First-principles data

TaSb3O8 (P-1), gap: HSE06, wavelength: 193, period: 100, width: 30, height: 150 by an index that was given by hand (remark: with an index that was given by hand) → wire-grid extinction ratio at 193 nm 56.8 dB, wire-grid transmittance at 193 nm 28 %, film's refractive index n at 193 nm 2.23, film's extinction coefficient k at 193 nm 1.17
Sr2Mg4InGa3N8 (P2/m) by Meep, on r2SCAN with the gap of HSE06 → wire-grid extinction ratio at 193 nm 46.2 dB, wire-grid transmittance at 193 nm 27 %
InGaN2 (Pna21), gap: HSE06, wavelength: 193, period: 100, width: 30, height: 150 by an index that was given by hand (remark: with an index that was given by hand) → wire-grid extinction ratio at 193 nm 59.5 dB, wire-grid transmittance at 193 nm 28 %, film's refractive index n at 193 nm 2.21, film's extinction coefficient k at 193 nm 1.18
CuPt<sub>7</sub> (#225) by Meep, on r2SCAN → wire-grid extinction ratio at 193 nm 14.2 dB, wire-grid transmittance at 193 nm 26 %